{"compound": "Bi2AuMg6", "space_group": "P-62m, no. 189", "system": "(10-10) surface plane, 19.8 Å thick layer", "method": "PBEsol", "surface energy σ [J m⁻²]": 0.5}
{"compound": "WInTl2O3F3", "space_group": "R3, no. 146", "method": "PBEsol", "formation energy per atom [eV/atom]": -1.9}
{"compound": "V2W2CN3", "space_group": "Fmm2", "system": "neutral V vacancy, 24-atom cell", "method": "PBEsol+DMFT", "largest long-lived d-shell local moment in the paramagnetic state [Bohr magnetons]": 0.417, "largest instantaneous d-electron local moment [Bohr magnetons]": 1.751}
{"compound": "W4NbZr", "space_group": "F-43m, no. 216", "system": "substitutional Fe on the W site (Fe_W), site fraction 1/16", "method": "SCAN", "electronic DOS in a window of about ±0.4 eV centered on the Fermi energy [states/eV per atom]": 0.680}
{"compound": "CuAu2Ca2", "space_group": "Immm, no. 71", "method": "HSE06", "electronic DOS in a window of about ±0.2 eV centered on the Fermi energy [states/eV per atom]": 0.326}
{"compound": "Al2Ti6O", "space_group": "Fm-3m, no. 225", "method": "AM05", "calculated HOMO-LUMO energy gap ΔE_HL [eV]": 0.000}
{"compound": "PdCoSi4", "space_group": "R-3m, no. 166", "system": "neutral missing Co atom (v_Co), 24-atom cell, chemical potentials of the pure elements", "method": "AM05", "remark": "doubtful: it includes the strain energy of another functional's geometry", "energy of formation [eV]": 3.1}
{"compound": "Ni2Ge (dinickel germanide)", "space_group": "P63/mmc, no. 194", "system": "substitutional Pb on the Ge site (Pb_Ge), site fraction 1/12", "method": "vdW-DF2", "remark": "doubtful: it includes the strain energy of another functional's geometry", "ΔE_sub [eV]": 1.6}